HISS + one-dimensional multiphonon theory with HSE06 coupling predicts that a Sn substitutional on Hf in monoclinic hafnia (space group P21/c, No. 14) (spin magnetic moments of 1 and 0 μB in charge states -1 and -2, respectively) (remark: one charge is never the lowest (negative U); such values missed their lab check badly, and real capture can be far faster) has a direct multiphonon-emission cross section for conduction-band electron capture at 300 K, q = -1 of 1.5e-16 cm².

HSE06 + one-dimensional multiphonon theory gives a vacancy of C in 4H-SiC (space group P63mc) (on the quasi-cubic site of C, net spin 0 μB at charge +2 and 1 μB at charge +1) (remark: the carrier changes its orbital on the way; such values missed their lab check badly, and real capture can be far faster) a hole-capture cross section of the +1 charge state at 300 K, direct multiphonon process of 2.8e-21 cm², a hole-capture cross section of the +1 charge state at 150 K, direct multiphonon process of 1.2e-22 cm², a hole-capture cross section of the +1 charge state at 450 K, direct multiphonon process of 2.6e-20 cm², a direct multiphonon rate coefficient for hole capture at T = 300 K into the defect with initial charge q = +1 of 2.6e-14 cm³/s and an Ea of the hole-capture cross-section σp(T) around 300 K (initial charge state q = +1) of 0.14 eV.

HISS + one-dimensional multiphonon theory with HSE06 coupling gives a H interstitial defect next to a C substitutional on O in α-quartz silicon dioxide (spin magnetic moments of 1 and 0 μB in charge states 0 and -1, respectively) (remark: depends on where the coupling is taken; such values missed their lab check badly, and real capture can be far faster) a direct multiphonon-emission cross section for conduction-band electron capture at 300 K, q = 0 of 1e-20 cm².

HISS + one-dimensional multiphonon theory with HSE06 coupling predicts that a vacancy of In next to a vacancy of O in InGaZnO4 (space group P2/m) (with its cations ordered, on the In site with 6 O neighbours at a mean 2.19 Å and the O site with 3 In + 1 Zn neighbours at a mean 2.12 Å, net spin 2 μB at charge +1 and 1 μB at charge 0) (remark: one charge is never the lowest (negative U); from an extrapolated curve; other routes probably dominate; such values missed their lab check badly, and real capture can be far faster) has a direct multiphonon-emission cross section for conduction-band electron capture at 300 K, q = +1 of 1.1e-19 cm².

HSE06 + one-dimensional multiphonon theory gives a Ni interstitial defect in hexagonal gallium(III) nitride (spin magnetic moments of 1 and 0 μB in charge states +1 and 0, respectively) (remark: from an extrapolated curve; other routes probably dominate; such values missed their lab check badly, and real capture can be far faster) a direct multiphonon-emission cross section for conduction-band electron capture at 300 K, q = +1 of 8.1e-15 cm², a direct multiphonon-emission cross section for conduction-band electron capture at 150 K, q = +1 of 1.6e-14 cm², a direct multiphonon-emission cross section for conduction-band electron capture at 450 K, q = +1 of 5.2e-15 cm², a nonradiative electron capture coefficient at 300 K, direct multiphonon emission, for a center initially in charge state +1 of 2.1e-07 cm³/s and an Ea of the electron capture cross section around 300 K, defect initially in charge state +1 of -0.03 eV.

r²SCAN + one-dimensional multiphonon theory with HSE06 coupling predicts that a Mg interstitial defect in diamond cubic silicon (space group Fd-3m, No. 227) (spin magnetic moments of 0 and 1 μB in charge states +2 and +1, respectively) (remark: depends on the cell's size; from an extrapolated curve; other routes probably dominate; such values missed their lab check badly, and real capture can be far faster) has a direct multiphonon-emission cross section for conduction-band electron capture at 300 K, q = +2 of 2.3e-20 cm².

r²SCAN + one-dimensional multiphonon theory with HSE06 coupling predicts that Ir on Al's site in alpha-Al2O3 (space group R-3c) (net spin 1 μB at charge -1 and 2 μB at charge -2) (remark: one charge is never the lowest (negative U); the spin is unsure; other routes probably dominate; such values missed their lab check badly, and real capture can be far faster) has a direct multiphonon-emission cross section for conduction-band electron capture at 300 K, q = -1 of 9.1e-23 cm².

DD-r²SCAN + one-dimensional multiphonon theory with HSE06 coupling gives a Ge substitutional on Si in beta-silicon nitride (space group P63/m, No. 176) (spin magnetic moments of 1 and 0 μB in charge states -1 and -2, respectively) (remark: one charge is never the lowest (negative U); it has rearranged away from the named sites; one vibration describes it poorly; such values missed their lab check badly, and real capture can be far faster) a direct multiphonon-emission cross section for conduction-band electron capture at 300 K, q = -1 of 3.1e-19 cm².

HISS + one-dimensional multiphonon theory with HSE06 coupling gives a Cr substitutional on In in bixbyite indium(III) oxide (In site surrounded by 6 O atoms averaging 2.18 Å away, m_tot(q = +1) = 2 μB, m_tot(q = 0) = 3 μB, q = +1 not in its ground-state configuration) (remark: other routes probably dominate; depends on where the coupling is taken; such values missed their lab check badly, and real capture can be far faster) a direct multiphonon-emission cross section for conduction-band electron capture at 300 K, q = +1 of 1.5e-20 cm².